[r2SCAN meta-GGA] Mg2CdZnS4 (R3m): lowest optical phonon at the zone centre (negative if imaginary) = 69.48 cm⁻¹
[SevenNet-0+D3(BJ) (machine-learned potential)] PNO2F6 (Cmmm), external pressure of 1 GPa: lowest optical phonon at the zone centre (negative if imaginary) = 27.84 cm⁻¹
[HSE06 hybrid DFT] CuAl4 (R-3m): lowest optical phonon at the zone centre (negative if imaginary) = 95.23 cm⁻¹
[PET-OMat-S+D3(BJ) (machine-learned potential)] TeSe2 (C2), uniaxially strained by -3% along [010] (remark: doubtful: it relaxed to a cell whose proportions differ from the given one's by over 8%): lowest optical phonon at the zone centre (negative if imaginary) = 64.01 cm⁻¹